formula & symmetry & case & functional & remark & result \\
\hline
GeSeTe & P21/m & - & optPBE-vdW & - & density of states within about 0.2 eV of the Fermi level 0.046 states/eV per atom \\
calcium nickel gallium carbide Ca2Ni2GaC & Immm & (100)-oriented surface, d_slab = 8.0 Å & DFT-r2SCAN & - & density of states within about 0.2 eV of the Fermi level 0.686 states/eV per atom \\
intermetallic Y5RhAu4 & P4/mmm & (101)-oriented surface, d_slab = 10.3 Å & DFT-r2SCAN & doubtful & density of states within about 0.2 eV of the Fermi level 0.706 states/eV per atom \\
L12 TiCo3 & - & (311)-oriented surface, d_slab = 6.4 Å & EV93 & doubtful & density of states within about 0.2 eV of the Fermi level 1.077 states/eV per atom; spin polarisation near the Fermi level -60.90 %; largest spin moment on one atom 1.699 μB \\
nickel gallium antimonide Ni5Ga2Sb & I4/mmm & - & DFT (LDA) & doubtful: the average over energy may be far from the value at the Fermi level itself, and can even change the other way & density of states within about 0.2 eV of the Fermi level 0.543 states/eV per atom \\
intermetallic TiPdNiAu & - & (100) surface slab, ca. 8 Å thick, outermost gold exchanged for cadmium & DFT-HSE06 & - & density of states within about 0.2 eV of the Fermi level 0.410 states/eV per atom \\
intermetallic TaRuRhGa & I-4m2 & (100)-oriented surface, d_slab = 4.1 Å & DFT-PBEsol & - & density of states within about 0.2 eV of the Fermi level 0.867 states/eV per atom \\
intermetallic Fe3Co2Ni & P3m1 & (11-20)-oriented surface, d_slab = 6.1 Å & DFT-PBEsol & not the ground state & density of states within about 0.2 eV of the Fermi level 1.150 states/eV per atom; spin polarisation near the Fermi level -57.95 %; largest spin moment on one atom 2.944 μB \\
intermetallic CoNi2Al4 & C2/m & - & DFT-PBEsol & - & density of states within about 0.2 eV of the Fermi level 0.361 states/eV per atom \\
Hf2AlC MAX phase & P63/mmc & (11-20) surface, 6.5 Å film & DFT-PBEsol & - & density of states within about 0.2 eV of the Fermi level 0.645 states/eV per atom \\
palladium zirconium arsenide PdZrAs2 & P4/nmm & (100)-oriented surface, d_slab = 5.8 Å & DFT-HSE06 & doubtful & density of states within about 0.2 eV of the Fermi level 0.329 states/eV per atom \\
CN & - & (010) film, about 11 Å thick, with Si for the outermost C & DFT-PBEsol & - & density of states within about 0.2 eV of the Fermi level 0.232 states/eV per atom \\
intermetallic Ti2Pt3Zn & C2/m & (100)-oriented surface, d_slab = 4.1 Å & r2SCAN+rVV10 & - & density of states within about 0.2 eV of the Fermi level 0.614 states/eV per atom; spin polarisation near the Fermi level 18.19 %; largest spin moment on one atom 0.290 μB \\
TiSbTe & Immm & (100)-oriented surface, d_slab = 11.1 Å & r2SCAN+SOC & - & density of states within about 0.2 eV of the Fermi level 0.450 states/eV per atom \\
titanium palladium nitride Ti2PdN & R-3m & (11-20)-oriented surface, d_slab = 4.4 Å & r2SCAN+D3(BJ) & - & density of states within about 0.2 eV of the Fermi level 0.746 states/eV per atom \\
intermetallic IrAl3 & P6_3/mmc & - & DFT-HSE06 & - & density of states within about 0.2 eV of the Fermi level 0.184 states/eV per atom \\
Au5Ag4Zn4 & I4/m & (110) surface, 21.3 Å film & SG4 & - & density of states within about 0.2 eV of the Fermi level 0.290 states/eV per atom \\
intermetallic MgAg3Zn3 & - & (0001) surface slab, ≈9-Å-thick layer with the outermost Ag substituted by Hg, indices in the ordered crystal's lattice basis & DFT-r2SCAN & - & density of states within about 0.2 eV of the Fermi level 0.317 states/eV per atom \\
ordered Ta1.5Nb0.5Mn & - & (110) surface slab, approximately 9 Å thick, {110} in cubic notation, with rhenium replacing the outermost manganese & DFT-HSE06 & - & density of states within about 0.2 eV of the Fermi level 0.650 states/eV per atom \\
chromium nickel boride Cr2NiB2 & Immm & (010)-oriented surface, d_slab = 10.8 Å & DFT-r2SCAN & - & density of states within about 0.2 eV of the Fermi level 0.619 states/eV per atom \\
Pt5Cu & C2/m & (110) surface, 5.3 Å film & HSEsol & - & density of states within about 0.2 eV of the Fermi level 0.788 states/eV per atom \\
intermetallic Ir3Ni & I4/mmm & (100)-oriented surface, d_slab = 5.6 Å & DFT (LDA) & - & density of states within about 0.2 eV of the Fermi level 1.486 states/eV per atom \\
molybdenum cobalt nickel silicide MoCoNi2Si5 & Imm2 & - & DFT-PBEsol & - & density of states within about 0.2 eV of the Fermi level 0.546 states/eV per atom; shear modulus (Hill average) 68.91 GPa; Young's modulus (Hill average) 183.8 GPa; Poisson's ratio (Hill average) 0.334; longitudinal speed of sound in a polycrystal 6.932 km/s; transverse speed of sound in a polycrystal 3.463 km/s \\
intermetallic HfRhPtIn & - & (100) surface slab, ca. 8 Å thick, outermost indium exchanged for thallium & DFT-r2SCAN & - & density of states within about 0.2 eV of the Fermi level 0.592 states/eV per atom \\
Mg6Ir2Ag & P-3m1 & (11-20) surface, 4.5 Å film & DFT-HSE06 & - & density of states within about 0.2 eV of the Fermi level 0.288 states/eV per atom \\
hafnium niobium titanium carbide HfNbTi2C4 & Cm & (010)-oriented surface, d_slab = 6.3 Å & rev-vdW-DF2 & - & density of states within about 0.2 eV of the Fermi level 0.463 states/eV per atom \\
yttrium iridium boride YIr2B2 & Fddd & (010)-oriented surface, d_slab = 9.2 Å & r2SCAN+SOC & - & density of states within about 0.2 eV of the Fermi level 0.364 states/eV per atom \\
Ti4CSb2 & - & (001) surface slab, ≈14-Å-thick layer with the outermost Ti substituted by Hf, indices in the ordered crystal's lattice basis & DFT-PBEsol & - & density of states within about 0.2 eV of the Fermi level 0.700 states/eV per atom \\
strontium platinum arsenide SrPtAs & I4_1md & (110)-oriented surface, d_slab = 13.6 Å & TM & - & density of states within about 0.2 eV of the Fermi level 0.477 states/eV per atom \\
intermetallic Ti3Ta & Imm2 & (100)-oriented surface, d_slab = 7.0 Å & DFT-PBEsol & - & density of states within about 0.2 eV of the Fermi level 1.502 states/eV per atom \\
lanthanum platinum rhodium germanide LaPtRhGe2 & P4/nmm & (100)-oriented surface, d_slab = 4.3 Å & DFT-HSE06 & doubtful & density of states within about 0.2 eV of the Fermi level 0.594 states/eV per atom \\
W4Rh5Zn & P4/mmm & (101) surface, 8.2 Å film & HSEsol & - & density of states within about 0.2 eV of the Fermi level 0.549 states/eV per atom \\